Calculated properties

Within GGA-PBE, the (001) surface of GeSi3 (P2/m) (20.3 Å film, hydrogen-capped) is found to have an electron affinity χ of 3.79 eV. The (111) surface plane of diamond (C) (16.5 Å film with H-terminated surfaces) was studied in LAK, where its electron affinity χ equals 0.50 eV. Within HSE, w-BN(10-10) (P6₃mc) (4.4 Å thick) is found to have an electron affinity χ of 1.04 eV. Measurements on BN (cubic, F-43m) find an electron affinity of -0.3 eV. rutile HfO₂(001) (4.8 Å thick) was studied in vdW-DF-C09, where its electron affinity χ equals 1.86 eV. Measurements on HfO2 (phase not stated) find an electron affinity of 2.5 eV. A (11-20) film of Ga2PSb (about 8 Å thick, with Bi for the outermost Sb) was studied in GGA-PBEsol, where its electron affinity χ equals 3.59 eV. A sheet of 3R-MoSSe (R3m) (3 layers) was studied in rVV10 (remark: doubtful), where its electron affinity χ equals 3.81 eV. Within HSE03, chalcopyrite CuAlSe₂(110) (I-42d) (7.9 Å thick) is found to have an electron affinity χ of 3.87 eV. ordered Mg₀.₅Cd₀.₅F₂(100) (Cmmm) (7.0 Å thick) was studied in DFT-LDA, where its electron affinity χ equals 4.99 eV. CdHgAsI(11-20) (R3m) (6.9 Å thick) was studied in GGA-PBEsol, where its electron affinity χ equals 3.84 eV. CuPt-ordered Al₀.₅Ga₀.₅As(11-20) (10.2 Å thick) was studied in GGA-PBE, where its electron affinity χ equals 4.29 eV. Within GGA-PBE, Ge₂BiSbTe₅(010) (Cm) (6.1 Å thick) is found to have an electron affinity χ of 3.81 eV. The (010) surface of Sc4AlGaN6 (C2/m) (9.2 Å film) was studied in r²SCAN, where its electron affinity χ equals 2.16 eV. Within r²SCAN, AlCu₂InO₄(11-20) (P-3m1) (7.8 Å thick) is found to have an electron affinity χ of 3.94 eV. Within PW91, alpha-quartz SiO₂(0001) (5.4 Å thick) is found to have an electron affinity χ of 4.34 eV. Measurements on SiO2 (amorphous) find an electron affinity of 0.9 eV (300 K, approximate). CdZn₂S₂Se(100) (I-4m2) (9.9 Å thick) was studied in HSE06@PBE, where its electron affinity χ equals 3.77 eV. Within GGA-PBEsol, ordered Cd₀.₅Zn₀.₅S(11-20) (P3m1) (5.9 Å thick) is found to have an electron affinity χ of 3.83 eV.